Calculated properties

r2SCAN+D4 predicts that β-AgIO3 (orbitals: Ag I O) has an O p-orbital character of the VBM in the freestanding monolayer of 47 %, a relative Ag-s weight at the conduction band edge of the isolated layer of 29 %, an Ag d-orbital contribution to the CBM of an isolated layer of 5 %, a relative I-s weight at the conduction band edge of the isolated layer of 0.0 %, a monolayer CBM I(p) fraction of 29 % and a relative O-s weight at the conduction band edge of the isolated layer of 14 %.